full-Heusler Ru2VSi | r2SCAN (remark: the magnetic order is undecided) | site magnetic moment (max.) 0.94 Bohr magnetons | volume magnetization μ_0M 0.00 T | magnitude of the spin polarisation of the Fermi-level density of states 0.00 % | energy change from FM to the most stable non-FM ordering -3 meV per magnetic atom
GeSiS3 in P2_1/c, no. 14 | HSE06 | calculated minimum direct band gap 2.90 eV | calculated band-gap energy (incl. SOC) 2.89 eV
CaMgTe2 (calcium magnesium telluride) in I4_1/amd, no. 141 | r2SCAN+rVV10 | E_form -1.43 eV atom⁻¹
Sr3Cu2Mo4O16 (strontium copper molybdenum oxide) in P-1, no. 2, (0 0 1) surface | r2SCAN (remark: on (001), with the saddle 0.50 eV below the gas) | r2SCAN H2S(g) dissociative chemisorption barrier 0.00 eV
LaNiSi2 (lanthanum nickel silicide) in Cmcm, no. 63, (1 3 1) surface, no spin | LDA | E_vac − E_F 3.81 eV
Sc4Zr2Nb4GeC8 in P2/m, no. 10 | r2SCAN | magnetization M 0.00 μB/atom
NaHf2N3 (sodium hafnium nitride) in I4/mmm, no. 139 | r2SCAN | E_form -1.58 eV atom⁻¹
La2N3H3 in C2/m, no. 12 | r2SCAN | crystal density 4.60 g cm⁻³ | energy relative to competing phases -47 meV/atom | cohesive energy per atom 4.64 eV atom⁻¹
Ta5C4N in I4/m, interstitial H | r2SCAN | binding energy of a single interstitial H atom -2.28 eV | effective volume of one added hydrogen atom 3.6 Å3 | difference in total cell magnetic moment (with minus without one interstitial H atom) 0.00 Bohr magnetons
β-CuSe, (0 1 0) surface | r2SCAN | E_vac − E_F 4.98 eV
AgMg6ScS8 (silver magnesium scandium sulfide) in Fm-3m, no. 225 | derived from HSE06, and from the study of doping limits (r2SCAN, against HSE06's band edges) | energy difference between the n-type and p-type doping limits 0.13 eV
NiPdPt2 intermetallic in P4/mmm, no. 123 | r2SCAN | site magnetic moment (max.) 1.11 Bohr magnetons | volume magnetization μ_0M 0.43 T | magnitude of the spin polarisation of the Fermi-level density of states 44 % | energy change from FM to the most stable non-FM ordering 30 meV per magnetic atom